formula  functional  remark  result
AlClF2(a) → AlClF(a) + F(a) on the Al-terminated (10-11) face of Ni2Al3  rev-vdW-DF2  this method missed its lab check  activation barrier relative to the adsorbed reactant 0.54 eV; TS energy vs. gas-phase reactant -2.04 eV
single Si adatom on the Cu(110) surface  transition-state theory on r²SCAN+rVV10  this method missed its lab check on barriers; the prefactor is assumed, and may be tenfold off  rate per path of the adatom exchange mechanism with a surface-layer atom at 25 °C 1.1e+07 s⁻¹; rate per path of the adatom exchange mechanism with a surface-layer atom at 100 °C 1.4e+08 s⁻¹; rate per path of the adatom exchange mechanism with a surface-layer atom at 250 °C 2.7e+09 s⁻¹; rate per path of the adatom exchange mechanism with a surface-layer atom at 400 °C 1.4e+10 s⁻¹